Simulation summary

Formula  Case  Method  Remark  Indium-115 quadrupolar coupling C_Q [MHz]  Electric field gradient asymmetry parameter
a-InGaZnO$_4$ at a low density of 5.24 g/cm³  In atom (bonded to 5 O; 3.83 Å from the defect) at an O vacancy holding one H (charge -1; as H on metal; the missing O was bonded to 2 Ga and 1 Zn; nearest metals Ga at 1.4 Å, Ga at 1.4 Å, Zn at 1.9 Å, Ga at 3.8 Å and In at 3.8 Å)  r²SCAN  such values missed their lab check, which had only other elements; a learned potential made the glass; metals trap two of the electrons, and in HSE06 such forms are almost never as stable as charge +1  260  0.37